Pd at the Σ5 (310)[001] symmetric tilt grain boundary in bcc Mo, one solute atom per 0.78 nm² by PBEsol (remark: the same calculation in r2SCAN missed its lab check) => segregation energy from a substitutional site in bulk Mo (negative if bound) (most stable site) -0.77 eV
Sn at the Mo(110)/TiN(111) coincidence interface with N-terminated TiN, area per solute 0.98 nm², supercell with 14:13 surface cells, rotation angle 0.8°, in-plane strains in TiN of 0.2% and -2.7% by PBEsol (remark: not checked against measurements; an idealized interface, with no sites tried inside the TiN) => segregation energy from a substitutional site in bulk Mo (negative if bound) (most stable site) -0.39 eV